Computed values

GGA-PBE predicts that Sr2ZnS3 in Pnma (+2.4% biaxial strain in the (001) plane) has a hole effective mass mh* harmonically averaged over directions of 0.636 m_e, an E_strain of 6.524 meV/atom and a half-trace of the in-plane stress tensor (compression negative) of 1.787 GPa.
MACE-MPA-0 (machine-learned potential) predicts that CuAlAs2P2 in C2 has a formation energy from the elements of -0.04 eV atom⁻¹.
GGA-PBEsol gives HfMoSe5 in I4mm a volume per atom of 39.5 A^3/atom.
r²SCAN predicts that RuMoN2 in R-3m (at 8 GPa) has a DOS near EF (about ±0.2 eV) of 0.701 states/eV per atom and a mean magnitude of the group velocity on the Fermi surface of 4.564 10⁵ m/s.
GGA-PBEsol gives Co3Ni4Cu in P3m1 a lattice constant a of 2.456 Å, a c lattice constant of 16.09 Å, a ρ_calc of 9.384 g cm⁻³, an average nearest-neighbor distance of 2.436 Å, a shortest Cu–neighbor distance in the first coordination shell of 2.456 Å and a maximum distance from Cu to its first-shell neighbors of 2.523 Å.
PBE+D3(BJ) predicts that Hf2SSeTe2 in P3m1 has a ρ_calc of 7.723 g cm⁻³, an average nearest-neighbor distance of 2.703 Å, a lattice constant a of 3.697 Å, a c lattice constant of 13.14 Å and an average distance from the Hf site to its 6 nearest neighbors of 2.754 Å.
revTPSS predicts that Cs2TiPCl in P-6m2 (remark: doubtful: it includes the strain energy of another functional's geometry) has a formation energy from the elements of -0.77 eV atom⁻¹.
MACE-MPA-0 (machine-learned potential) gives a sheet of WMoS4 a frequency of the lowest Γ-point optical mode (negative values denote imaginary frequencies) of 128.0 cm⁻¹.
GGA-PBEsol gives HgZnS2 in P3m1 a conduction-band effective mass of 0.07 m_e.
GGA-PBEsol predicts that In4PAs3 in R3m (+2.4% uniaxial strain along [11-20]) has an E_strain of 3.520 meV/atom and a tension-positive uniaxial stress of 1.719 GPa.
LDA gives AuGaNI in R3m (remark: doubtful: it relaxed to a cell whose proportions differ from the given one's by over 8%) a DOS near EF (about ±0.2 eV) of 0.426 states/eV per atom and a mean magnitude of the group velocity on the Fermi surface of 5.109 10⁵ m/s.
GGA-PBE gives In2AlPSb2 in C2/m a formation energy from the elements of 0.03 eV atom⁻¹.
GGA-PBEsol gives gamma′-Fe4C in Pm-3m a ρ_calc of 7.604 g cm⁻³, an average nearest-neighbor distance of 2.013 Å, a lattice constant a of 3.718 Å and an average distance from the C site to its 6 nearest neighbors of 1.859 Å.
GGA-PBEsol predicts that Ni4ZnO5 in Immm (-0.75% biaxial strain in the (001) plane) has a maximum distance from Ni to its first-shell neighbors of 2.086 Å and a strain along the (001) plane normal of 1.077 %.
LDA gives AlB5N6 in P-62m (-1.5% uniaxial strain along [1-100]) a hole effective mass mh* harmonically averaged over directions of 0.987 m_e, an E_strain of 4.557 meV/atom and a tension-positive uniaxial stress of -10.54 GPa.
GGA-PBEsol predicts that Fe4SeTe3 in P-6m2 has a ρ_calc of 8.494 g cm⁻³, an average nearest-neighbor distance of 2.511 Å, a lattice constant a of 3.954 Å, a c lattice constant of 9.894 Å and an average distance from the Fe site to its 8 nearest neighbors of 2.566 Å.
SevenNet-0 (machine-learned potential) predicts that SbTaO4 in I-4m2 has an elastic stiffness constant C11 of 266.5 GPa, an elastic stiffness constant C12 of 135.2 GPa, an elastic stiffness constant C13 of 118.5 GPa, an elastic stiffness constant C33 of 149.2 GPa and an elastic stiffness constant C44 of -437.8 GPa.
PET-OMat-S (machine-learned potential) predicts that InB2N3 in Cm (remark: doubtful: it includes the strain energy of another functional's geometry) has a formation energy from the elements of -0.35 eV atom⁻¹.
GGA-PBE gives GeSnO3 in Amm2 a volume per atom of 13.9 A^3/atom.
r²SCAN predicts that RbSr2V3O10 in P4/mmm has a highest spin magnetic moment among all atomic sites of 0.000 μ_B.
PET-MAD-S 1.6 (machine-learned potential) predicts that rubidium trisulfide (Rb2S3) in Cmc21 has a frequency of the lowest Γ-point optical mode (negative values denote imaginary frequencies) of 45.08 cm⁻¹.
GGA-PBE gives alpha-manganese telluride in P63/mmc (-0.5% uniaxial strain along [1-100]) an average lateral strain of 0.137 %.
PBE+D3(BJ) gives As2Te3 in C2/m (+0.8% uniaxial strain along [100]) (remark: doubtful: the gap is so narrow that the bands may be inverted) a conduction-band effective mass of 0.16 m_e. When unstrained As2Te3 (C2/m) is measured, the electron mass is 0.36 m_e (300 K).
Tersoff (force field) predicts that GeSi11 in Cm (+2.4% biaxial strain in the (001) plane) has a volume per atom of 20.8 A^3/atom.
PET-MAD-S 1.6+D3(BJ) (machine-learned potential) predicts that AgLuO2 in R-3m has a frequency of the lowest Γ-point optical mode (negative values denote imaginary frequencies) of 30.67 cm⁻¹.
GGA-PBE gives CeMg in Pm-3m (+1.6% uniaxial strain along [001]) (remark: doubtful) a DOS near EF (about ±0.2 eV) of 2.861 states/eV per atom.
GGA-PBEsol predicts that Cu2ZrBi2 in P-3m1 has a ρ_calc of 9.288 g cm⁻³, an average nearest-neighbor distance of 2.705 Å, a lattice constant a of 4.345 Å, a c lattice constant of 6.959 Å and an average distance from the Bi site to its 7 nearest neighbors of 2.980 Å.
GGA-PBEsol predicts that Ga4PAs3 in Amm2 (-1.5% biaxial strain in the (001) plane) (remark: without LO-TO splitting) has a highest-frequency Γ mode without LO–TO splitting of 347 cm⁻¹.
GGA-PBEsol predicts that TiMo4Cr3N8 in P3m1 has a DOS near EF (about ±0.4 eV) of 0.542 states/eV per atom.
GGA-PBE gives Sn2FeH6 in Fm-3m (on the lattice of Pb2FeH6) an average nearest-neighbor distance of 1.847 Å and an average distance from the Sn site to its 12 nearest neighbors of 2.628 Å.
GGA-PBEsol gives IrPtGe2 in Pmn21 (+1.6% biaxial strain in the (001) plane) a volume per atom of 15.9 A^3/atom.
GGA-PBEsol predicts that HfTiO2 in R-3m has a lattice constant a of 2.894 Å, a c lattice constant of 17.29 Å, a ρ_calc of 10.26 g cm⁻³, an average nearest-neighbor distance of 2.174 Å, a shortest Ti–neighbor distance in the first coordination shell of 2.139 Å and a maximum distance from Ti to its first-shell neighbors of 2.139 Å.